Within r2SCAN+rVV10, orthorhombic Sn2TeSe2 (Immm) is found to have a DOS(EF) of 0.35 per eV per atom. Within r2SCAN+rVV10 shifted to the HSE06 gap, orthorhombic Cs2PdBr3Cl (Amm2) is found to have a RI (long-wavelength limit) of 1.75, an optical dielectric constant of 3.08, a real part of the complex refractive index at 589 nm of 1.81, a long-wavelength birefringence of 0.209, a birefringence at 589 nm of 0.259 and an Abbe number of 19. tetragonal CmMnPO (P4/nmm) was studied in DFT-r2SCAN, where its density-of-states mass of conduction electrons equals 4.7 m0, its NC (300 K) equals 2.5e+20 cm^-3, its energy distance to the next-lowest conduction band with the same spin orientation equals 0.04 eV, its effective mass (holes) equals 0.80 m0, its density of states effective mass of holes equals 2.0 m0 and its effective valence band density of states (300 K) equals 6.9e+19 cm^-3. Within DFT-r2SCAN, monoclinic Mg4Al3 (C2/m) is found to have a 400–700 nm absorption cross section per volume of a sphere in water in the small-particle limit of 4.3 μm²/μm³ and a 700–1350 nm absorption cross section per volume of a sphere in water in the small-particle limit of 1.7 μm²/μm³. Within r2SCAN+U, monoclinic Sn3MoF9 (Cc) is found to have a mean Mo spin magnetic moment including the spin polarization it induces of 3 μ_B. Within r2SCAN+rVV10, orthorhombic La2Y3Se4 (Immm) is found to have a Fermi-level DOS projected onto La 5d orbitals (per eV per La atom) of 0.99, a Fermi-level DOS projected onto La 4f orbitals (per eV per La atom) of 0.14, a Fermi-level DOS projected onto Y 4d orbitals (per eV per Y atom) of 0.75 and a Fermi-level DOS projected onto Se 4p orbitals (per eV per Se atom) of 0.068. Within r2SCAN+rVV10, orthorhombic Cr2Te2ICl (Pmm2) is found to have a plasma frequency of 1.32 eV, an rms electron group velocity at EF of 3.01 ×10⁵ m/s, a ρ0λ product of 101 ×10⁻¹⁶ Ω m², a ħω_p,min of 0.32 eV, a maximum plasma energy ħω_p of 1.78 eV and a ρ × λ (best axis) of 47.5 ×10⁻¹⁶ Ω m². Within DFT-r2SCAN, La2PdIn3 (Pmm2) is found to have a mass per unit volume of 7.46 g cm⁻³. cubic BiRhS (P213) was studied in DFT-HSE06, where its calculated bandgap equals 0.94 eV. Within DFT-r2SCAN, orthorhombic Y2Ir2Cu (Immm) is found to have an yttrium electric field gradient (Vzz) of -7.68 ×10²¹ V/m², an EFG asymmetry (Y) of 0.70, a copper electric field gradient (Vzz) of 6.20 ×10²¹ V/m², an EFG asymmetry (Cu) of 0.16, a Cu quadrupolar coupling constant CQ (absolute value) of 33.0 MHz and a maximum copper nuclear quadrupole resonance (NQR) frequency of 16.6 MHz. Within DFT-r2SCAN, trigonal Ni6GaAl2 (P-3m1) is found to have an average partial charge on nickel by Bader partitioning of -0.68 e, an average partial charge on gallium by Bader partitioning of 0.24 e and an average partial charge on aluminum by Bader partitioning of 1.92 e. Within DFT-r2SCAN, TaNb14Au (P4/mmm) is found to have an ε′(633 nm) of -12 and an ε″(633 nm) of 28. Within DFT-r2SCAN, monoclinic SrTh(PO4)2 (C2) is found to have an O 2p PDOS per atom integrated over occupied states of 5.0 and a centre of gravity of the occupied O 2p states with respect to the top of the valence band of -2.45 eV. Within r2SCAN+rVV10, orthorhombic SrGaSb (Pnma) is found to have a Ga quadrupolar coupling constant CQ (absolute value) of 23.1 MHz, a maximum gallium nuclear quadrupole resonance (NQR) frequency of 12.2 MHz, an antimony electric field gradient (Vzz) of 28.8 ×10²¹ V/m², an EFG asymmetry (Sb) of 0.29, a Sb quadrupolar coupling constant CQ (absolute value) of 378 MHz and a maximum antimony nuclear quadrupole resonance (NQR) frequency of 112 MHz. Within r2SCAN with spin–orbit coupling, monoclinic C16H12I2N4 (P21/c) is found to have a r2SCAN band gap with spin-orbit coupling of 1.42 eV. tetragonal Sc2Bi (P4/nmm) was studied in DFT-r2SCAN, where its Fermi-level DOS projected onto Sc 3d orbitals (per eV per Sc atom) equals 0.86, its Fermi-level DOS projected onto Bi 6s orbitals (per eV per Bi atom) equals 0.004 and its Fermi-level DOS projected onto Bi 6p orbitals (per eV per Bi atom) equals 0.055.